Formula & Symmetry & Theory & Remark & Result & experiment \\
\hline
Cr$_{5}$S$_{8}$ (chromium sulfide) & C2/m & r2SCAN & the magnetic order is undecided & largest atomic moment 2.60 μB; magnetisation 0.41 T; size of the spin polarisation at Fermi level 99 %; lead of parallel spins over the best other order 0.0 meV per magnetic atom & - \\
Zr$_{3}$Ti$_{2}$Ga$_{3}$ intermetallic & P6$_{3}$/mcm & r2SCAN & the magnetic order is undecided & largest atomic moment 0.59 μB; magnetisation 0.14 T; size of the spin polarisation at Fermi level 46 %; lead of parallel spins over the best other order 1 meV per magnetic atom & - \\
Na$_{2}$CoV$_{2}$O$_{7}$ (sodium cobalt vanadium oxide) & P-42$_{1}$m & r2SCAN+U & the magnetic order is undecided & largest atomic moment 2.48 μB; magnetisation 0.20 T; lead of parallel spins over the best other order 0.0 meV per magnetic atom & - \\
GaMo4Te4Se4 & F-43m & r2SCAN & the magnetic order is undecided & largest atomic moment 0.20 μB; magnetisation 0.04 T; lead of parallel spins over the best other order 0.0 meV per magnetic atom & - \\
orthorhombic CuGeO3 & Pmma & r2SCAN+U+rVV10 & - & largest atomic moment 0.73 μB; magnetisation 0.00 T; lead of parallel spins over the best other order -14 meV per magnetic atom & - \\
Fe$_{3}$P$_{4}$O$_{14}$ & P2$_{1}$/c & r2SCAN+U & - & largest atomic moment 4.00 μB; magnetisation 0.00 T; lead of parallel spins over the best other order -10 meV per magnetic atom & - \\
Mn$_{4}$N$_{3}$ (manganese nitride) & I4/mmm & r2SCAN & - & largest atomic moment 3.33 μB; magnetisation 0.13 T; size of the spin polarisation at Fermi level 47 %; lead of parallel spins over the best other order -198 meV per magnetic atom & - \\
Fe$_{9}$O$_{10}$ (iron oxide) & P-1 & r2SCAN+U & - & largest atomic moment 3.93 μB; magnetisation 0.35 T; lead of parallel spins over the best other order -45 meV per magnetic atom & Fe0.9O (alloy, Fm-3m): saturation magnetisation = 0.276 T (low temperature, anomalous ferromagnetic-like off-stoichiometric sputtered film, antiferromagnetic in bulk, SQUID magnetometry) \\
Rb$_{2}$AuI$_{4}$ (rubidium gold iodide) & P4/mmm & r2SCAN & - & largest atomic moment 0.23 μB; magnetisation 0.00 T; lead of parallel spins over the best other order -36 meV per magnetic atom & - \\
Fe4Al3Si & I4/mmm & r2SCAN & - & largest atomic moment 1.80 μB; magnetisation 0.00 T; size of the spin polarisation at Fermi level 0.00 %; lead of parallel spins over the best other order -37 meV per magnetic atom & - \\
infinite-layer CuBaO$_{2}$ & - & r2SCAN+U & - & largest atomic moment 0.52 μB; magnetisation 0.00 T; lead of parallel spins over the best other order -105 meV per magnetic atom & - \\
PuIn$_{2}$Bi intermetallic & P4/mmm & r2SCAN & - & largest atomic moment 5.37 μB; magnetisation 0.00 T; size of the spin polarisation at Fermi level 0.00 %; lead of parallel spins over the best other order -96 meV per magnetic atom & - \\